formula  symmetry  case  method  remark  result
(001)-oriented gamma-LiAlO<sub>2</sub> surface  -  11.0-Å-thick slab  HSE06  -  electron affinity 2.0 eV
Ga3AsSb2  P3m1  neutral Sb vacancy (site 1 of 2), 24-atom cell  RPBE  doubtful  density of states within about 0.4 eV of the Fermi level 0.160 states/eV per atom
(100)-oriented ZrTiO<sub>4</sub> surface  Pmma, #51  7.8-Å-thick slab  PBEsol  -  ionization energy 6.7 eV
PbSO<sub>3</sub>  -  2D sheet  PBE  -  ionization energy 5.7 eV
rutile MgF<sub>2</sub>  P4<sub>2</sub>/mnm, #136  neutral Mg vacancy, biaxially strained by -2.4% in the (001) plane, cell of 24 atoms  PBEsol  -  mean outward shift of the defect site's first shell of neighbours 0.139 Å; largest shift of a host atom 0.188 Å
Bi2Sb2SeSTe4  Cm  sheet, 3 layers  PBE+D3(BJ)  -  mean distance to the nearest neighbour 2.937 Å; height between the outermost atoms 26.98 Å; mean spacing of the layers 9.808 Å
Ge<sub>3</sub>Si<sub>3</sub>N<sub>8</sub>  Imm2, #44  -  LDA  -  volume 9 Å³/atom
(11-20)-oriented C3HfNbW2 surface  R3m  film thickness 4.7 Å  r2SCAN  -  work function 3.8 eV
GaSe  -  substitutional Zn impurity at the Ga site in a sheet, on 1 of 18 sublattice sites  PBEsol  -  substitution energy 1.0 eV
YNbSe4  P2/m  sheet, 2 layers  PBE+D3(BJ)  doubtful  density of states within about 0.2 eV of the Fermi level 0.170 states/eV per atom
BiSbSe<sub>3</sub>  R3m, #160  -  PBE+D3(BJ)  -  volume 27 Å³/atom
(10-10)-oriented ZrV<sub>2</sub>N<sub>3</sub> surface  P-3m1, #164  7.8-Å-thick slab  r2SCAN  -  work function 4.4 eV